Simulation summary

| Formula | System | Theory | Remark | Result |
|---|---|---|---|---|
| aqueous cleavage of the Si-N bond of Si(NHSiH3)2F-NHSiH3 (a cluster model of silicon nitride) by water (helped by NH4⁺) | 3 added explicit waters, c(etchant) = 1 mol/L, along the associative path | r2SCAN-D4/SMD//B3LYP-D4 | this method missed its lab check; the change with temperature is unreliable; ωB97M-V's Si-N barriers are far below those from measured etch rates | log10 k (Eyring, per bond, k in s⁻¹, 80 °C, 1 M etchant) 1.9 |
| interstitial O in amorphous In-Zn oxide (In:Zn = 1:3) | at a site where it rests at charge 0 as a peroxide ion, with O bonded to Zn at 2.06 Å, Zn at 2.06 Å, In at 2.40 Å, and O bonded to Zn at 1.96 Å, Zn at 2.16 Å, Zn at 2.24 Å | DD-PBE0 | a learned potential made the glass; not checked against measurements, and a related check on crystals missed; a single hole may be bound too weakly; one site in one model; includes a lasting rearrangement of the glass; a lower form of another sort isn't counted | effective electron correlation energy (U) -2.02 eV |
| indium gallium oxide (amorphous, 1 In per 1 Ga) | O atom (bonded to 3 In and 1 Ga; 2.71 Å from the defect) at an O vacancy holding one H (charge -1; as H on metal; the missing O was bonded to 3 In; nearest metals In at 1.7 Å, In at 1.9 Å, In at 2.4 Å, Ga at 3.4 Å and In at 3.4 Å) | r2SCAN | not checked against measurements; a learned potential made the glass; metals trap two of the electrons, and in HSE06 such forms are almost never as stable as charge +1; without the cell's charged background, about 0.2 eV higher per unit of positive charge; with the core hole its sign may differ | O 1s binding energy shift in the initial-state approximation, relative to the O mean in the pristine film -0.07 eV; initial-state oxygen 1s core-electron binding energy minus that of the same atom without the defect -0.01 eV |
| non-crystalline In–Ga–Zn oxide with [In]:[Ga]:[Zn] = 1:3:2 | Zn atom (bonded to 4 O; 2.55 Å from the defect) at interstitial H (charge +1; as a hydroxyl; nearest metals Zn at 2.4 Å, Zn at 2.5 Å, In at 2.6 Å, Ga at 2.6 Å and In at 2.7 Å) | LAK on r2SCAN geometries | such values missed their lab check; a learned potential made the glass | ⁶⁷Zn quadrupolar coupling constant C_Q -10.3 MHz |
| amorphous InGaZnO4 (a-InGaZnO4) | In atom (bonded to 6 O; to 5 O without the defect; 2.91 Å from the defect) at interstitial H (charge -1; as a hydroxyl; nearest metals Zn at 2.1 Å, Ga at 2.4 Å, In at 2.5 Å, Zn at 2.6 Å and Zn at 2.7 Å) | r2SCAN | not checked against measurements; a learned potential made the glass; metals trap two of the electrons, and in HSE06 such forms are almost never as stable as charge +1; includes a lasting rearrangement of the glass; without the cell's charged background, about 0.2 eV higher per unit of positive charge; with the core hole its sign may differ | In 1s binding energy shift in the initial-state approximation, relative to the In mean in the pristine film 0.55 eV; initial-state indium 1s core-electron binding energy minus that of the same atom without the defect 0.25 eV |
| hydroxylated α-Al2O3(0001) surface with 15.3 bridging OH groups per nm² | surface Al atom (bonded to 5 O; 1.4 Å below the adsorbate-free surface's top heavy atom) beside intact adsorbed PF5, adsorbate coverage of 0.73 per nm² | HSE06 ΔSCF on r2SCAN+rVV10 geometries | its lab check passed, but had no case like this; at best metastable, as a reacted form is lower; a bond of the surface opens | EB(Al 2p3/2) − EB(substrate Al 2p3/2) 0.58 eV |
| transition state of the gas-phase silylation Ir(MeCp)(cod) + SiH4 → Ir(SiH3)(cod) + MeCpH | singlet path, step 1 of 2; MeCpH: 1-methylcyclopentadiene, cod: 1,5-cyclooctadiene | ωB97X-D3(BJ) | - | d(Ir–C) for the bond broken by the reaction 2.18 Å; Ir-C MBO (bond broken on reaction) 1.59; d(H–Si) for the bond broken by the reaction 1.50 Å; H-Si MBO (bond broken on reaction) 0.82; separation of the iridium and silicon atoms between which the reaction forms a bond 2.98 Å; MBO(Ir–Si) for the bond formed during the reaction 0.19 |
| isolated Se⁰–Zr⁰ atom pair | stationary Zr atom bombarded by Se at the stated lab energy, classical treatment, repulsive wall only, lowest state found | scalar-relativistic r2SCAN | not checked against measurements | Sn at 187 eV 432 eV Å²; Sn at 560 eV 796 eV Å²; Sn at 1866 eV 1400 eV Å²; Sn at 5597 eV 2230 eV Å² |
| otherwise clean GaAs(001)-c(4×4)α | reaction H2(g) + CH3* → H* + CH4(g) (exchange with a surface group; the molecule's H atom bonds to the surface group's C atom, and the rest of the molecule stays on the surface) at a surface Ga atom, a neighbouring As bears H, the dimer is the middle one of its block, 1.28 nm² cell | r2SCAN+rVV10 | - | d(H–C) at the TS (bond formed) 1.47 Å; TS bond length of the H–H bond that is cleaved 1.12 Å; TS bond length of the Ga–C bond that is cleaved 2.19 Å; lower bound on the magnitude of the imaginary frequency at the transition state 1519 cm-1 |
| transition state of the gas-phase silylation NiCp2 + SiH4 → Ni(SiH3)Cp + CpH | on the triplet potential energy surface | ωB97X-D3(BJ) | - | imaginary frequency magnitude 1354 cm-1; bond length d_Ni–H of the additional bond between the two reacting species 1.81 Å; Mayer bond order of the additional Ni–H bond between the two reactants 0.22; sum of Hirshfeld atomic charges Σq over the fragment from reactant 1 0.10 e; Nα − Nβ on the first reactant fragment 1.90 |
| interstitial H near the a-HfO2/a-SiO2 interface | host a-SiO2, depth from interface 2: 2.3 Å, bonded neighbors: 1 O at q = +1, 1 Si at q = -1 | TASK | one site in one model; a metastable level in HSE06; includes a wider rearrangement of the stack; the H stays a proton, with its electrons on the stack's own atoms; its depth differs with its charge; the same calculation in HSE06 missed its lab check | (+1/0) charge transition level above the VBM of amorphous HfO2 4.93 eV |
| isolated Na⁰–S⁰ atom pair | unrestricted formalism, lowest electronic state obtained | scalar-relativistic r2SCAN | - | ⟨S**2⟩ at r = 0.125 Å 3.75; ⟨S**2⟩ at r = 0.15 Å 3.75; ⟨S**2⟩ at r = 0.2 Å 0.75; ⟨S**2⟩ at r = 0.25 Å 3.76; ⟨S**2⟩ at r = 0.3 Å 3.76; ⟨S**2⟩ at r = 0.35 Å 3.75 |
| aqueous cleavage of the Si-H bond of Si(SiH3)(PH2)(OH)-H (a cluster model of silicon with phosphorus) by water | microsolvated by 3 additional waters, in pure water, associative channel | LC-ωPBE-D3(BJ)/SMD//B3LYP-D4 | this method missed its lab check | ΔG‡ at 25 °C (maximum rise in G from the reactants or any prior minimum) 99.2 kJ mol⁻¹; common logarithm of the transition-state theory (TST) rate per bond per second in pure water at 25 °C -4.6 |
| the reaction Al(CH3)2* + WBr5* → Al(CH3)2Br* + WBr4* on W(110) | - | harmonic transition-state theory on r2SCAN+rVV10//rev-vdW-DF2 | the same calculation in rev-vdW-DF2 missed its lab check on barriers; close to its periodic image, so may depend on the cell's size; only an estimate, as no saddle converged; a reactant or product has no intact minimum | log10 of the site-normalized forward rate constant in s⁻¹ at unit coverages, 200 °C 13.0; log10 of the site-normalized forward rate constant in s⁻¹ at unit coverages, 300 °C 13.1; log10 of the site-normalized forward rate constant in s⁻¹ at unit coverages, 400 °C 13.1 |
| AlH2(acac) adsorbed on Ru(0001) | acac: acetylacetonate | rev-vdW-DF2 | this method missed its lab check | chemisorption or physisorption energy (negative if bound) -3.45 eV; formation energy relative to Al(s), CH4(g), H2O(g) and H2(g) 0.78 eV |
| one H2S on free-standing 1L h-BN with a ring hexavacancy (6 edge atoms, one H each) | - | HSE06-D3(BJ) on r2SCAN+rVV10 geometries | r2SCAN+rVV10 missed its lab check on the few such cases measured; partly strain, at r2SCAN+rVV10's lattice constant | potential energy at the permeation saddle point relative to infinite gas–sheet separation 2.16 eV; translocation barrier measured from the physisorption minimum 2.37 eV |